Simulation summary

Calculations on cubic perovskite RbVF3 with DFT (r2SCAN) (remark: doubtful: it includes the strain energy of another functional's geometry) yield a formation enthalpy of -3.11 eV/atom.
Calculations on monoclinic SnHf2SiO8 (Pm, no. 6) with rSCAN (remark: doubtful: it includes the strain energy of another functional's geometry) yield a formation enthalpy of -3.08 eV/atom.
Experimentally, LiNbO3 (R3c) has a formation enthalpy of -1338 kJ/mol. With DFT (PBEsol), we obtain for ilmenite lithium metaniobate a formation enthalpy of -2.63 eV/atom.
With DFT (r2SCAN), we obtain for CaCH2S3Cl (C2/m) (remark: doubtful: it includes the strain energy of another functional's geometry) a formation enthalpy of -0.74 eV/atom.